First-principles data

Li2Fe2NpO6 [C2/m] by r2SCAN+U → field gradient Vzz (Li) 0.26 ×10²¹ V/m², field gradient's asymmetry (Li) 0.13, quadrupole coupling size (Li) 0.247 MHz, highest NQR line (Li) 0.124 MHz, field gradient Vzz (Fe) 16.7 ×10²¹ V/m², field gradient's asymmetry (Fe) 0.21
NaAg3S2 [Fd-3m] by DFT-r2SCAN → field gradient Vzz (Na) -0.21 ×10²¹ V/m², field gradient's asymmetry (Na) 0.00, quadrupole coupling size (Na) 0.538 MHz, highest NQR line (Na) 0.269 MHz, field gradient Vzz (Ag) -15.8 ×10²¹ V/m², field gradient's asymmetry (Ag) 0.18
CsBa2Ni2H11 [I4/mmm] by DFT-r2SCAN → field gradient Vzz (Cs) 0.93 ×10²¹ V/m², field gradient's asymmetry (Cs) 0.00, quadrupole coupling size (Cs) 0.077 MHz, highest NQR line (Cs) 0.017 MHz, field gradient Vzz (Ba) 0.92 ×10²¹ V/m², field gradient's asymmetry (Ba) 0.00
Zr2Rh4Pd2B [I4/mmm] by DFT-r2SCAN → field gradient Vzz (Pd) -3.83 ×10²¹ V/m², field gradient's asymmetry (Pd) 0.00, quadrupole coupling size (Pd) 61.2 MHz, highest NQR line (Pd) 18.4 MHz, field gradient Vzz (B) 0.56 ×10²¹ V/m², field gradient's asymmetry (B) 0.00
CaLa3Sn2 [Ibam] by DFT-r2SCAN → field gradient Vzz (Ca) -2.34 ×10²¹ V/m², field gradient's asymmetry (Ca) 0.05, quadrupole coupling size (Ca) 2.31 MHz, highest NQR line (Ca) 0.494 MHz, field gradient Vzz (Sn) 3.70 ×10²¹ V/m², field gradient's asymmetry (Sn) 0.15
La6Sb3Se2S [C2/m] by r2SCAN+rVV10 → field gradient Vzz (Se) -2.44 ×10²¹ V/m², field gradient's asymmetry (Se) 0.16, field gradient Vzz (S) -1.04 ×10²¹ V/m², field gradient's asymmetry (S) 0.44, quadrupole coupling size (S) 1.74 MHz, highest NQR line (S) 0.898 MHz
Ac2RhCl [R-3m] by r2SCAN+rVV10 → field gradient Vzz (Ac) -1.04 ×10²¹ V/m², field gradient's asymmetry (Ac) 0.00, field gradient Vzz (Rh) -5.22 ×10²¹ V/m², field gradient's asymmetry (Rh) 0.00, field gradient Vzz (Cl) 0.00 ×10²¹ V/m²
W5As4 [I4/m] by DFT-r2SCAN → field gradient Vzz (As) 14.0 ×10²¹ V/m², field gradient's asymmetry (As) 0.68, quadrupole coupling size (As) 105 MHz, highest NQR line (As) 56.7 MHz
TiNi2Ru [P4/mmm] by DFT-r2SCAN → field gradient Vzz (Ti) 1.28 ×10²¹ V/m², field gradient's asymmetry (Ti) 0.00, quadrupole coupling size (Ti) 7.62 MHz, highest NQR line (Ti) 1.63 MHz, field gradient Vzz (Ni) 2.14 ×10²¹ V/m², field gradient's asymmetry (Ni) 0.17
Sc2NiGe3 [Cm] by DFT-r2SCAN → field gradient Vzz (Ni) 2.08 ×10²¹ V/m², field gradient's asymmetry (Ni) 0.15, quadrupole coupling size (Ni) 8.15 MHz, highest NQR line (Ni) 4.09 MHz
Cs2PdSeS [Imm2] by r2SCAN+rVV10 → field gradient Vzz (S) -9.81 ×10²¹ V/m², field gradient's asymmetry (S) 0.38, quadrupole coupling size (S) 16.5 MHz, highest NQR line (S) 8.42 MHz
Mg6CdZnO8 [P4/mmm] by DFT-r2SCAN → field gradient Vzz (Cd) 7.82 ×10²¹ V/m², field gradient's asymmetry (Cd) 0.00, field gradient Vzz (Zn) -0.45 ×10²¹ V/m², field gradient's asymmetry (Zn) 0.00, quadrupole coupling size (Zn) 1.34 MHz, highest NQR line (Zn) 0.402 MHz
BaGdNiFeO5 [P4mm] by r2SCAN+U → field gradient Vzz (Ba) 6.50 ×10²¹ V/m², field gradient's asymmetry (Ba) 0.01, quadrupole coupling size (Ba) 37.1 MHz, highest NQR line (Ba) 18.5 MHz, field gradient Vzz (Gd) -2.19 ×10²¹ V/m², field gradient's asymmetry (Gd) 0.03
Tl2CuGeBr5 [Cmc21] by r2SCAN+rVV10 → field gradient Vzz (Cu) 3.06 ×10²¹ V/m², field gradient's asymmetry (Cu) 0.01, quadrupole coupling size (Cu) 16.3 MHz, highest NQR line (Cu) 8.13 MHz, field gradient Vzz (Ge) -4.53 ×10²¹ V/m², field gradient's asymmetry (Ge) 0.18
BaIrTeO6 [P312] by DFT-r2SCAN → field gradient Vzz (O) -11.3 ×10²¹ V/m², field gradient's asymmetry (O) 0.84, quadrupole coupling size (O) 7.02 MHz, highest NQR line (O) 1.90 MHz
Y4AlSiO8N [P21/c] by DFT-r2SCAN → field gradient Vzz (Al) 2.05 ×10²¹ V/m², field gradient's asymmetry (Al) 0.57, quadrupole coupling size (Al) 7.25 MHz, highest NQR line (Al) 2.06 MHz, field gradient Vzz (Si) 2.51 ×10²¹ V/m², field gradient's asymmetry (Si) 0.98
Y5Pb3 [P63/mcm] by DFT-r2SCAN → field gradient Vzz (Pb) 24.5 ×10²¹ V/m², field gradient's asymmetry (Pb) 0.01
Ba6Pd2S [P21/c] by DFT-r2SCAN → field gradient Vzz (S) 1.59 ×10²¹ V/m², field gradient's asymmetry (S) 0.12, quadrupole coupling size (S) 2.66 MHz, highest NQR line (S) 1.33 MHz
CsBaBiI6 [P312] by r2SCAN+rVV10 → field gradient Vzz (Cs) 0.42 ×10²¹ V/m², field gradient's asymmetry (Cs) 0.00, quadrupole coupling size (Cs) 0.035 MHz, highest NQR line (Cs) 0.007 MHz, field gradient Vzz (Ba) 2.87 ×10²¹ V/m², field gradient's asymmetry (Ba) 0.00
Na3La2CeS6 [C2/m] by r2SCAN+rVV10 → field gradient Vzz (La) 4.98 ×10²¹ V/m², field gradient's asymmetry (La) 0.02, quadrupole coupling size (La) 24.8 MHz, highest NQR line (La) 5.32 MHz
Sr2Pd3InSb4 [P-4m2] by r2SCAN+rVV10 → field gradient Vzz (Sr) 2.59 ×10²¹ V/m², field gradient's asymmetry (Sr) 0.43, quadrupole coupling size (Sr) 19.1 MHz, highest NQR line (Sr) 3.13 MHz, field gradient Vzz (In) -5.15 ×10²¹ V/m², field gradient's asymmetry (In) 0.00
TiPd5Sb [P4/mmm] by DFT-r2SCAN → field gradient Vzz (Ti) -0.17 ×10²¹ V/m², field gradient's asymmetry (Ti) 0.00, quadrupole coupling size (Ti) 1.04 MHz, highest NQR line (Ti) 0.222 MHz, field gradient Vzz (Sb) -1.32 ×10²¹ V/m², field gradient's asymmetry (Sb) 0.00
Cu2MgSiSe2S2 [Fmm2] by DFT-r2SCAN → field gradient Vzz (Cu) 1.89 ×10²¹ V/m², field gradient's asymmetry (Cu) 0.15, quadrupole coupling size (Cu) 10.1 MHz, highest NQR line (Cu) 5.05 MHz, field gradient Vzz (Mg) 1.22 ×10²¹ V/m², field gradient's asymmetry (Mg) 0.46
C4H2KN5O6 [P21/c] by r2SCAN+rVV10 → field gradient Vzz (K) -1.64 ×10²¹ V/m², field gradient's asymmetry (K) 0.84, quadrupole coupling size (K) 2.39 MHz, highest NQR line (K) 1.33 MHz
Ba14SrPd [Amm2] by DFT-r2SCAN → field gradient Vzz (Sr) 1.31 ×10²¹ V/m², field gradient's asymmetry (Sr) 0.24, quadrupole coupling size (Sr) 9.65 MHz, highest NQR line (Sr) 1.60 MHz, field gradient Vzz (Pd) 2.82 ×10²¹ V/m², field gradient's asymmetry (Pd) 0.88
AcPaS4 [P4/mmm] by r2SCAN+rVV10 → field gradient Vzz (Ac) -10.3 ×10²¹ V/m², field gradient's asymmetry (Ac) 0.00, field gradient Vzz (S) -4.20 ×10²¹ V/m², field gradient's asymmetry (S) 0.58, quadrupole coupling size (S) 7.04 MHz, highest NQR line (S) 3.71 MHz
Mg2Cu2AgZn5 [P4/mbm] by DFT-r2SCAN → field gradient Vzz (Mg) -1.84 ×10²¹ V/m², field gradient's asymmetry (Mg) 0.10, quadrupole coupling size (Mg) 8.86 MHz, highest NQR line (Mg) 2.65 MHz, field gradient Vzz (Cu) 2.79 ×10²¹ V/m², field gradient's asymmetry (Cu) 0.38
Ti6Ni16Ge7 [Fm-3m] by DFT-r2SCAN → field gradient Vzz (Ti) 1.91 ×10²¹ V/m², field gradient's asymmetry (Ti) 0.00, quadrupole coupling size (Ti) 11.4 MHz, highest NQR line (Ti) 2.45 MHz
Rb2MgZnCl6 [R-3m] by r2SCAN+rVV10 → field gradient Vzz (Zn) -0.086 ×10²¹ V/m², field gradient's asymmetry (Zn) 0.00, quadrupole coupling size (Zn) 0.254 MHz, highest NQR line (Zn) 0.076 MHz
Mg3PtAl3Si2 [P-62m] by DFT-r2SCAN → field gradient Vzz (Mg) -0.80 ×10²¹ V/m², field gradient's asymmetry (Mg) 0.15, quadrupole coupling size (Mg) 3.84 MHz, highest NQR line (Mg) 1.15 MHz, field gradient Vzz (Al) 1.05 ×10²¹ V/m², field gradient's asymmetry (Al) 0.42
Ti2TaNb [Cmcm] by DFT-r2SCAN → field gradient Vzz (Ti) -2.60 ×10²¹ V/m², field gradient's asymmetry (Ti) 0.72, quadrupole coupling size (Ti) 15.5 MHz, highest NQR line (Ti) 3.14 MHz, field gradient Vzz (Ta) 1.55 ×10²¹ V/m², field gradient's asymmetry (Ta) 0.23
Sr3Fe2O5 [Cmmm] by r2SCAN+U → field gradient Vzz (Fe) 3.66 ×10²¹ V/m², field gradient's asymmetry (Fe) 0.69